We ran r2SCAN+rVV10 on rescaled r2SCAN geometries on Br trapped at a vacancy of Al in CoAl (space group Pm-3m) (Br next to 8 Co and 6 Al) (remark: not checked against measurements; run without spin, though r2SCAN would give the crystal moments; the small cell strains the interstitial, raising its energy) and found that its binding energy of interstitial Br to the vacancy (positive if they attract, without zero-point energy) is 7.75 eV and its binding energy of interstitial Br to the vacancy (positive if they attract, with zero-point energy from r2SCAN) is 7.79 eV.
When one Br atom captured by the Ir monovacancy in AlIr (space group Pm3̄m) (Br coordination: 8 Al + 5 Ir) is calculated with RPBE on rescaled r2SCAN geometries (remark: not checked against measurements; the real crystal is probably full of vacancies, unlike this ideal one; the small cell strains the interstitial, raising its energy), the binding energy of interstitial Br to the vacancy (positive if they attract, without zero-point energy) is 4.92 eV and the binding energy of interstitial Br to the vacancy (positive if they attract, with zero-point energy from r2SCAN) is 4.95 eV.